Simulation summary

When an O atom (bonded to 3 Ga; 2.80 Å from the defect) at an O vacancy holding one H (charge +1; as H on metal; the missing O was bonded to 2 Ga and 2 Zn; nearest metals Zn at 1.6 Å, Zn at 2.2 Å, Ga at 2.3 Å, Ga at 2.6 Å and Ga at 3.5 Å) in amorphous InGaZnO4 generated with a cooling rate of 3 K/ps is calculated with r2SCAN (remark: such values missed their lab check; a learned potential made the glass), the quadrupole coupling C_Q of ¹⁷O is 6.08 MHz and the field-gradient asymmetry η is 0.46.